Computed values

* α-cristobalite SiO₂(101) surface with 4.9 single silanol groups/nm², reaction O-ZrCl(OH)2* + H2O → O-Zr(OH)3* + HCl (co-reactant's ligand exchange; following O-H* + ZrCl4 → O-ZrCl3* + HCl and then O-ZrCl3* + H2O → O-ZrCl2(OH)* + HCl and then O-ZrCl2(OH)* + H2O → O-ZrCl(OH)2* + HCl; the grafted Zr is bonded to one O and one OH of the surface), computational cell spanning 1.63 nm^2: transition-state theory on HSE06-D3(BJ)//r2SCAN+rVV10 (remark: r2SCAN+rVV10 missed its lab check on barriers; the products lie above the transition state; the saddle may be that of another motion) log10 surface reaction rate constant (s⁻¹, from the adsorbed state, 300 °C) 6.6, log10 surface reaction rate constant (s⁻¹, from the adsorbed state, 400 °C) 7.5